Simulation summary

When rhombohedral Ni4Ga3Si (R3) (slab: large) is calculated with DFT-r2SCAN (remark: −0.74 eV on another face), the E_ads(H) − E_ads(CH3) (r²SCAN) is -1.02 eV.